r2SCAN predicts that the platinum germanide PtGe2 (Pnnm) (+3.6% axial strain along [001] at fixed cross-section) has a mean distance to the nearest neighbour of 2.534 Å, a shortest distance from Ge to its first shell of neighbours of 2.533 Å and a longest distance from Ge to its first shell of neighbours of 2.552 Å.

r2SCAN predicts that the Hf-Au-Zn compound HfAuZn2 (F-43m) (with the lattice vectors of HfPdZn2) has a mean distance to the nearest neighbour of 2.737 Å and a mean distance from the Au site to its 8 nearest neighbours of 2.737 Å.

r2SCAN gives the silver gold aluminum oxide AgAuAl2O4 (P-6m2) (+3% axial strain along [0001] at fixed cross-section) a mean distance to the nearest neighbour of 1.993 Å, a shortest distance from Ag to its first shell of neighbours of 2.177 Å and a longest distance from Ag to its first shell of neighbours of 2.177 Å.

r2SCAN predicts that the Lu-Zn-Al compound LuZnAl (Imma) (with the lattice vectors of LaZnAl) has a mean distance to the nearest neighbour of 2.990 Å and a mean distance from the Lu site to its 16 nearest neighbours of 3.365 Å.

PBEsol gives the Mg-Sn compound Mg2Sn3 (R-3m) (with the lattice vectors of Mg2In3) a mean distance to the nearest neighbour of 3.049 Å and a mean distance from the Sn site to its 12 nearest neighbours of 3.233 Å.

r2SCAN predicts that the Ag-Cu-Al compound Ag2CuAl3 (P-3m1) (with the lattice vectors of Pd2CuAl3) has a mean distance to the nearest neighbour of 2.575 Å and a mean distance from the Ag site to its 8 nearest neighbours of 2.629 Å.

r2SCAN predicts that the zirconium nickel oxide Zr3NiO (Cmcm) (biaxially strained by +2% in the (001) plane, cell otherwise fixed) has a mean distance to the nearest neighbour of 2.395 Å, a shortest distance from Ni to its first shell of neighbours of 2.681 Å and a longest distance from Ni to its first shell of neighbours of 2.712 Å.

r2SCAN predicts that Ga2AsSb (Pmm2) (with the lattice vectors of Al2AsSb) has a mean distance to the nearest neighbour of 2.526 Å and a mean distance from the Ga site to its 4 nearest neighbours of 2.569 Å.

r2SCAN gives the Zr-Pt-Cu compound ZrPt2Cu (I4/mmm) (with the lattice vectors of TiPt2Cu) a mean distance to the nearest neighbour of 2.696 Å and a mean distance from the Zr site to its 12 nearest neighbours of 2.722 Å.

PBEsol predicts that the rubidium sodium lithium selenide Rb2NaLiSe2 (P-4m2) (with the lattice vectors of Cs2NaLiSe2) has a mean distance to the nearest neighbour of 3.105 Å and a mean distance from the Rb site to its 9 nearest neighbours of 3.608 Å.

r2SCAN gives the sodium thallium sulfide NaTlS2 (P-6m2) (with the lattice vectors of NaTlSe2) a mean distance to the nearest neighbour of 2.639 Å and a mean distance from the S site to its first shell of neighbours of 2.140 Å.

PBEsol predicts that the calcium aluminum germanide CaAl3Ge (Cm) (with the lattice vectors of CaGa3Ge) has a mean distance to the nearest neighbour of 2.628 Å and a mean distance from the Al site to its first shell of neighbours of 2.866 Å.

HSE06 predicts that NaSbSe3 (C2/m) (with the lattice vectors of NaPSe3) has a mean distance to the nearest neighbour of 2.557 Å and a mean distance from the Sb site to its 4 nearest neighbours of 2.505 Å.

r²SCAN+D3(BJ) gives 2H-NbSe2 (biaxially strained by +4.5% in the (0001) plane, cell otherwise fixed) a mean distance to the nearest neighbour of 2.639 Å, a shortest distance from Se to its first shell of neighbours of 2.639 Å and a longest distance from Se to its first shell of neighbours of 2.639 Å.

HSE06 predicts that the cesium rubidium bismuth sulfide CsRbBi2S4 (C2) (shear strain of +2.4% between the [100] and [010] directions) has a mean distance to the nearest neighbour of 2.756 Å, a shortest distance from Cs to its first shell of neighbours of 3.462 Å and a longest distance from Cs to its first shell of neighbours of 3.534 Å.

r2SCAN predicts that the magnesium zinc selenide Mg2Zn5Se7 (R3m) (with the lattice vectors of Mg2Zn5S7) has a mean distance to the nearest neighbour of 2.357 Å and a mean distance from the Se site to its 4 nearest neighbours of 2.368 Å.